Crystal, System, Theory, Remark, Result
"tetragonal P42/nmc HfO2 with Ca and Nb substituting 6.25% and 12.5% of the cations, respectively", "stress-free, one quasi-random Hf26Nb4Ca2O64 cell", r2SCAN+rVV10, "the tetragonal cell is distorted, and is tetragonal only on average; the cell is held, and may deform if free", effective polar phonon frequency 201 cm-1
product complex of the gas-phase silylation ScCp2Cl + SiH4 → Sc(SiH3)CpCl + CpH, singlet, ωB97M-V//ωB97X-D3(BJ), not checked against measurements, enthalpy at 298 K relative to the separated reactants 122.6 kJ/mol
reaction HiPr-amd* → iPr-amd* + H* on Al/Cu-terminated θ-CuAl2(101), "HiPr-amd: N,N'-diisopropylacetamidine, iPr-amd: N,N'-diisopropylacetamidinate", harmonic transition-state theory on r2SCAN+rVV10//rev-vdW-DF2, the same calculation in rev-vdW-DF2 missed its lab check on barriers, "log10 of the forward rate constant in s⁻¹ (200 °C) 4.5; log10 of the forward rate constant in s⁻¹ (300 °C) 6.0; log10 of the forward rate constant in s⁻¹ (400 °C) 7.0; log10 of the backward rate constant in s⁻¹ (300 °C, per site at unit coverages) 0.7; log10 of the reaction probability per collision from the gas (300 °C) 0.0"
clean C54 TiSi2(001) surface, "surface Si atom (bonded to Si and 4 Ti, and to Hf of the adsorbate; 0.2 Å below the adsorbate-free surface's top heavy atom) beside intact adsorbed HfCp(NMe2)3, coverage 0.64 per nm²", RPBE ΔSCF on r2SCAN+rVV10 geometries, "its lab check passed, but had no case like this; the thin slab distorts; the surface is metastable, as it has a lower form; partly dissociated, with a bond stretched by over 18%; at best metastable, as a reacted form is lower", "core-level Si 2p3/2 binding energy (from the Fermi level, calibrated to one measured line) 99.19 eV; core-level Si 2p3/2 binding-energy shift (relative to the substrate's own line) 0.12 eV"
gaseous SiMeF, name: fluoro(methyl)silicon, G0W0@ωB97X-D3(BJ)//ωB97X-D3(BJ), not checked against measurements, "binding energy of occupied level 6 (counted from the highest, with levels of like energy grouped) 22.9 eV; binding energy of occupied level 7 (counted from the highest, with levels of like energy grouped) 36.8 eV"
AlN, "Ge_Al–Mg_Al complex, charge +1, spin 1/2, about Cs symmetry, nucleus: Al with 4 N at 1.89 Å, 2.86 Å from the atom with the most spin", PBEsol on HSE06 geometries, -, quadrupole coupling eQVzz/h of ²⁷Al 1.40 MHz; net spin on the atom (in its Voronoi cell) -0.002 electrons
a bilayer of GaSe-type Ga2SSe (Se-Ga-Ga-S from the bottom) on PtSe2 in AbC AbbA stacking, "sites lettered from the bottom, anions in capitals, strained to a common lattice", optB86b-vdW, not checked against measurements, valence band maximum relative to the vacuum above -5.659 eV; conduction band minimum relative to the vacuum above -4.496 eV
an extra Ir atom in amorphous SrTiO3, mean over cells' lowest sites, DD-PBE0 on r2SCAN geometries, not checked against measurements; a learned potential made the glass, transition level above valence band (+3/+2) 2.64 eV; transition level above valence band (+2/+1) 2.74 eV; transition level above valence band (+1/-1) 3.88 eV
4H-SiC, "F_C–Mg_Si complex, 4H polytype, charge +1, Cs symmetry, atom: the defect's Mg, with 3 C and 1 F as neighbours", r²SCAN, may depend on the cell's size and k-points, "on-site force constant (stiffest axis, with all other atoms held) 16.1 eV/Å²; on-site force constant (middle axis, with all other atoms held) 14.6 eV/Å²; on-site force constant (softest axis, with all other atoms held) 8.75 eV/Å²"
interstitial gallium near the interface between amorphous SiO2 and amorphous InGaZnO4 in model 2, "2.3 Å into the amorphous SiO2 from interface 2, bonded to 4 O at charge +3, bonded to 1 O at charge +1", HSE06, one site in one model; its depth differs with its charge, "net spin moment (charge state +3) 0.00 μB; length of the Ga atom's shortest bond, to O (charge state +3) 1.806 Å; intrinsic atomic orbital (IAO) charge of the Ga atom (charge state +3) 1.15 e"
Si0.5Ge0.5(100)-(2×1) slab whose dimer atoms each carry one Cl, "surface Cl atom (bonded to Ga of the adsorbate; 0.6 Å below the adsorbate-free surface's top heavy atom) beside reacted GaEt3 (split into C4H10ClGa (with Cl from the slab, on Cl) and C2H5 (on Ge)), coverage 0.82 per nm²", r2SCAN ΔSCF on r2SCAN+rVV10 geometries, "its lab check passed, but had no case like this; one random arrangement of the alloy; other products may be lower", "core-level Cl 2p3/2 binding energy (from the vacuum level of the adsorbate-free surface, calibrated to one measured line) 203.75 eV"
reaction Si3H8* → SiH3SiH2* + SiH3* on Ru/Si-terminated CsCl-type RuSi(110) precovered with 6.2 CO per nm², 0.97 nm² cell, r2SCAN+rVV10//rev-vdW-DF2, "the same calculation in rev-vdW-DF2 missed its lab check on clean surfaces' barriers; it may split as it lands; the barrier may be too high, as the path starts above the reactants' lowest state; the saddle has no imaginary mode on a rigid slab; the surface itself rearranges", activation barrier from the adsorbed reactant 1.04 eV
reaction IrCl(CO)3* → Ir(CO)3* + Cl* on Si-terminated IrSi(011) (axes b < a < c) precovered with 7.6 Cl per nm², 1.57 nm² cell, harmonic transition-state theory on r2SCAN+rVV10//rev-vdW-DF2, "the same calculation in rev-vdW-DF2 missed its lab check on clean surfaces' barriers; the barrier may be far too high, as the path may not begin at the reactant's lowest pose; the layer rearranges into a higher form than its reference, and a lower one may exist; may be too fast, as any rise to the separated fragments isn't counted", "log10 of the reaction probability per collision from the gas (300 °C, if the layer doesn't block it) -5.2"
amorphous Ga-Zn-O with Ga:Zn = 1:1, "Zn atom (bonded to 4 O; 3.03 Å from the defect) at interstitial H (charge -1; as a hydroxyl; nearest metals Zn at 2.4 Å, Zn at 2.5 Å, Ga at 2.6 Å, Ga at 2.8 Å and Zn at 3.0 Å)", r²SCAN, such values missed their lab check; a learned potential made the glass; metals trap two of the electrons; includes a lasting rearrangement of the glass, quadrupole coupling C_Q of ⁶⁷Zn 27.9 MHz; field-gradient asymmetry η 0.75
a Si dangling bond (backed by three Si) near the interface of HfO2 on Si(001), "0.7 Å into the Si from interface 2, the lower (001) face of Si against HfO2, total charge 0, reaction: Si• + HF → Si-F + H", HSE06, "one path at one site in one model; a carrier stays in the bands, so the reacting atoms have another charge; not checked against measurements", reaction energy from separated reactants to separated products -0.08 eV
Al occupying Co sites at the coincidence-lattice interface of B20-structured CoSi(001) against Ti-terminated TiN(111), "one solute atom per 1.15 nm², matched at 6:15 surface cells, rotated by 0°, TiN strained by 1.5% and -2.4%", r²SCAN, "not checked against measurements; an idealized interface, with no sites tried inside the TiN; r2SCAN probably overstates its magnetism; the host has moments that may be an artifact; the interface was relaxed in a higher electronic state; the conductor would break within itself first", free-surface segregation energy from a substitutional site in bulk CoSi (negative if bound) (solute on the TiN fracture surface) -0.29 eV